Formula & Space group & Case & Method & Remark & Result & expt. \\
\hline
cubic Ni$_2$ScZr(110) surface & Fm$\bar{3}$m & 11.1 Å thick film & r2SCAN & - & mean nearest-neighbour distance 2.621 Å; z$_{max}$ − z$_{min}$ of the slab's atomic positions 9.248 Å; minimum distance between any two atoms 2.538 Å & - \\
trigonal PbSe$_2$Sn$_2$Te(11$\bar{2}$0) surface & P3m1 & 8.6 Å thick film & HISS+SOC & - & IP 5.1 eV & - \\
Ba2H3Br & P-3m1 & O substituting for H (12-fold site), 16.7% O & DD-RSH-CAM & - & calculated maximum gap around the Fermi energy 3.127 eV; calculated HOMO-LUMO gap 0.000 eV; total spin magnetic moment of the cell 1 μB; largest atomic spin magnetic moment 0.721 μB & - \\
monoclinic BaBr$_2$H & P2/m & - & B3PW91 & - & calculated maximum gap around the Fermi energy 6.271 eV; calculated HOMO-LUMO gap 6.271 eV & - \\
orthorhombic barium manganese fluoride & Cmc2$_1$ & Ni substituting for Mn, 1-in-4 replacement & r2SCAN+rVV10 & not the ground state & total spin magnetic moment of the cell 17 μB; largest atomic spin magnetic moment 4.391 μB & - \\
tetragonal ordered In$_{0.6}$Ga$_{0.4}$As$_{0.4}$Sb$_{0.6}$ & I$\bar{4}$m2 & - & SOGGA & doubtful: it includes the strain energy of another functional's geometry & E$_f$ -0.1 eV/atom & - \\
rhombohedral ordered In$_{0.75}$Al$_{0.25}$P$_{0.875}$Sb$_{0.125}$ & R3m & Pb substituting for In (site 2 of 6), 1-in-18 replacement & LDA & doubtful: it includes the strain energy of another functional's geometry & ΔE$_{sub}$ 1.6 eV & - \\
NSZr$_4$ & - & thin film exposing the (110) face, thickness ≈ 8 Å, indexed as {100} in the underlying tetragonal cell, O substituted for the outermost S & PBEsol & - & WF 3.3 eV & - \\
rock salt tantalum monocarbide(001) surface & - & 11.1 Å thick film & r2SCAN & - & γ$_{surf}$ 1.7 J/m² & TaC (phase not stated): mean surface energy = 1.29 J/m² (1373 K) \\
tetragonal Ag$_2$Cu(110) surface & P4/nmm & 8.0 Å thick film & LDA & - & WF 4.9 eV & - \\
Sn6Ge9Si & Cm & neutral Sn vacancy (site 6 of 6), 32-atom cell & r2SCAN & doubtful: a label or description may not fit the structure that was computed & average DOS within approximately ±0.4 eV of the Fermi level 0.202 states/eV per atom & - \\
2H-tin(IV) sulfide & P$\bar{3}$m1 & Ta substituting for Sn, 1-in-9 replacement & rev-vdW-DF2 & doubtful & total spin magnetic moment of the cell 0.396 μB; largest atomic spin magnetic moment 0.113 μB & - \\
tetragonal La$_2$Ni$_3$P$_4$ & P$\bar{4}$m2 & neutral missing La atom, 36-atom cell, chemical potentials of the pure elements & PET-OMat-S (machine-learned potential) & - & defect formation enthalpy ΔH$_f$ 4.6 eV & - \\
hexagonal Ag$_3$Al$_2$Au$_3$ & P$\bar{6}$2m & neutral interstitial O, 24-atom cell, chemical potentials of the pure elements & PBEsol & - & defect formation enthalpy ΔH$_f$ -1.3 eV & - \\
tetragonal Au$_2$PtZn & P4mm & Ni substituting for Zn, 1-in-8 replacement & PET-OMat-S (machine-learned potential) & - & ΔE$_{sub}$ 0.7 eV & - \\
rhombohedral Al$_3$O$_{12}$Sc$_3$W & R3 & neutral missing Al atom, supercell of 38 atoms & HSE06 & - & calculated maximum gap around the Fermi energy 2.990 eV; calculated HOMO-LUMO gap 2.990 eV; total spin magnetic moment of the cell 1 μB; largest atomic spin magnetic moment 0.695 μB & - \\